DFT results

1. C6H8Cl6Cu2N4 [P-1, triclinic], ε_biax = -2.4% in the (001) plane, all other strains zero: SOGGA11 (remark: not the ground state) magnetic moment 0.1 μ_B/atom
2. CoCu3Ni4 [P4/mmm]: DFT-PBEsol magnetic moment 0.4 μ_B/atom
3. FeRe3Hf2 [R-3m, rhombohedral], keeping the Hf2Mn3Fe lattice: DFT-r2SCAN magnetic moment 0.4 μ_B/atom
4. CoRu3Hf4 [Pmmm, orthorhombic]: DFT-r2SCAN magnetic moment 0.2 μ_B/atom
5. beta-MnO2, ε_biax = +1.5% in the (001) plane, all other strains zero: DFT-PBEsol magnetic moment 0.0 μ_B/atom
6. FeCoPd4Ni10 [C2/m], +0.5% uniaxial strain along [010]: BEEF-vdW magnetic moment 0.7 μ_B/atom
7. VW2S5Te [P3m1, trigonal]: r²SCAN+D3(BJ)+SOC magnetic moment 0.1 μ_B/atom
8. VTe [Cmcm]: AM05 magnetic moment 0.0 μ_B/atom